compound	space group	case	theory	calculated gap between filled and empty levels [eV]
FrRbSb3	Fmmm	neutral Sb vacancy (site 1 of 2), 30-atom cell	r2SCAN+SOC	0.000
AgAlO2	P63/mmc	Cr substituting for Ag, 1 in 8	GGA-PBEsol	0.041